Calculated properties

[r²SCAN] monoclinic HfTi2N3 [C2/m]: D(E) averaged from about 0.4 eV below to about 0.4 eV above EF = 0.385 states/eV per atom
[DFT-LDA] rhombohedral Ta7Pd6 [R-3m], using the Ta7Ni6 cell parameters: D(E) averaged from about 0.4 eV below to about 0.4 eV above EF = 0.753 states/eV per atom
[N12] triclinic La2Y3PdPt [P-1], (001)-plane biaxial strain: +0.75%: D(E) averaged from about 0.4 eV below to about 0.4 eV above EF = 1.366 states/eV per atom
[SCAN] monoclinic TaNb2Co2Al7 [Cm] (remark: doubtful: the average over energy may be far from the value at the Fermi level itself, and can even change the other way): D(E) averaged from about 0.4 eV below to about 0.4 eV above EF = 0.615 states/eV per atom